{"formula": "Pt2SSe2Te", "sg": "P3m1, trigonal", "case": "2D sheet, 1-layer", "xc": "PBE+D3(BJ)", "remark": "doubtful", "valence band maximum below the vacuum level [eV]": 4.6}